Calculated properties

DFT (PBE) run on In₂TeSe, P_Te center in a sheet, P doping level: 11.1% finished: height between the outermost atoms = 5.503 Å, mean distance from the doped site to its 3 nearest neighbours = 2.524 Å, change in area per atom = -0.093 %
DFT (PBE) run on BiSbTe₃, neutral Bi_Sb center in a sheet, 20-atom host supercell finished: height between the outermost atoms = 7.591 Å, mean outward shift of the defect site's first shell of neighbours = 0.055 Å, largest shift of a host atom = 0.091 Å
r2SCAN meta-GGA run on MoSe2, V substituting for Mo in a sheet, 14.3% V finished: height between the outermost atoms = 3.327 Å, mean distance from the doped site to its 6 nearest neighbours = 2.490 Å, change in area per atom = 0.407 %
DFT (PBE) run on WS₂, neutral Vac_W center in a sheet, 36-atom host supercell finished: height between the outermost atoms = 3.155 Å, mean outward shift of the defect site's first shell of neighbours = 0.064 Å, largest shift of a host atom = 0.079 Å
DFT-LDA run on HfSSe, neutral Vac_Hf center (next to 1 S and 5 Se) in a sheet, 27-atom host supercell finished: height between the outermost atoms = 3.275 Å, mean outward shift of the defect site's first shell of neighbours = -0.347 Å, largest shift of a host atom = 2.101 Å
DFT (PBE) run on HfSeTe, neutral Vac_Te center in a sheet, +4.8% in-plane biaxial strain, 36-atom supercell finished: height between the outermost atoms = 3.398 Å, mean outward shift of the defect site's first shell of neighbours = 0.425 Å, largest shift of a host atom = 0.446 Å
DFT-LDA run on FeS, Au substituting for Fe in a sheet, 5.56% Au finished: height between the outermost atoms = 2.549 Å, mean distance from the doped site to its 4 nearest neighbours = 2.401 Å, change in area per atom = 1.604 %
DFT-LDA run on KNaH₂, (110) surface slab, around 10 Å thick, {100} surface in the parent cubic setting, substitutional Rb on the outermost K sites finished: height between the outermost atoms = 8.680 Å, distance from a replaced site to the nearest atom of the rest of the film = 2.605 Å
DFT (PBE) run on Sr₂NF, (112̄0) surface slab, around 8 Å thick, {110} surface in the parent cubic setting, substitutional H on the outermost F sites finished: height between the outermost atoms = 5.615 Å, distance from a replaced site to the nearest atom of the rest of the film = 2.498 Å
DFT (PBEsol) run on CuTe, neutral Te vacancy in a sheet, 32-atom cell finished: height between the outermost atoms = 4.139 Å, mean outward shift of the defect site's first shell of neighbours = 0.107 Å, largest shift of a host atom = 0.926 Å